DFT results

hexagonal ReSSe (P63mc), 4 GPa by PBE+D3(BJ) (remark: doubtful: the k-mesh, or the interpolation on it, may be too coarse) → average DOS within approximately ±0.2 eV of the Fermi level 0.668 states/eV per atom
monoclinic V3WSi2Ge2 (Pm), +4.5% shear, axes [010] and [100] by r2SCAN → average DOS within approximately ±0.2 eV of the Fermi level 0.570 states/eV per atom, elastic strain energy 0.698 meV per atom, tangential stress 0.464 GPa
BaZrS2 (R-3m), +2.25% uniaxial strain along [1-100], other dimensions held by PBE → average DOS within approximately ±0.2 eV of the Fermi level 0.524 states/eV per atom, average Fermi velocity 3.663 10⁵ m/s, elastic strain energy 3.808 meV per atom, uniaxial stress σ (positive in tension) 2.465 GPa
hexagonal intermetallic Ti6IrPd (P-6m2) by r2SCAN → average DOS within approximately ±0.2 eV of the Fermi level 1.296 states/eV per atom
cubic manganese nickel antimonide (MnNiSb) (F-43m), using the MnPtSb cell parameters by PBE → average DOS within approximately ±0.2 eV of the Fermi level 0.388 states/eV per atom, average Fermi velocity 6.003 10⁵ m/s, electron spin polarization in an energy window around EF 47.91 %, largest single-site spin moment (m_max) 3.917 μB [experiment: unstrained MnNiSb (half-Heusler, F-43m): ordered moment = 3.85 μB (for Mn, spin moment only, XMCD sum rules)]
Ag2Cu2PF (P4mm) by PBE+rVV10L → average DOS within approximately ±0.2 eV of the Fermi level 0.092 states/eV per atom
trigonal GaCuOS (P3m1) by PBE+U → average DOS within approximately ±0.2 eV of the Fermi level 0.296 states/eV per atom, average Fermi velocity 3.642 10⁵ m/s
trigonal SnHf2Se4Te2 (P3m1) by r²SCAN+rVV10 → average DOS within approximately ±0.2 eV of the Fermi level 0.121 states/eV per atom